First-principles data

AlTi3N5 in P63/mmc
functional: r2SCAN meta-GGA
cell volume per atom: 13.5 Å³ per atom

Nb2InSn in P-6m2
functional: r2SCAN meta-GGA
cell volume per atom: 20.0 Å³ per atom

TiNi2As2 in P-3m1
functional: r2SCAN+rVV10
remark: the magnetic order is undecided
magnetic moment per atom: 0.07 μB/atom

VWSi2 in Pm
functional: PET-OMat, harmonic, on a structure that the potential relaxed and DFT didn't
lowest zone-center optical phonon frequency (MLIP, imaginary shown as negative): 82 cm-1
ML-potential frequency of the top Gamma-point phonon excluding the LO shift: 521 cm-1
lowest cell-doubling zone-boundary phonon frequency (MLIP, imaginary modes shown as negative): 48 cm-1
most negative phonon frequency (MLIP, 0 if no imaginary modes): 0 cm-1
maximum phonon frequency (machine-learning potential): 522 cm-1
average vibrational frequency calculated with a machine-learned force field: 255 cm-1